{"formula": "Rb3Bi2Cl6F3", "sg": "#164", "xc": "r2SCAN shifted to the HSE06 gap + SOC", "refractive index at 589 nm (across c)": 1.89, "refractive index at 589 nm (along c)": 1.87}
{"formula": "FePd5Se", "sg": "#123", "xc": "r²SCAN", "states at the Fermi level [per eV per atom]": 0.57}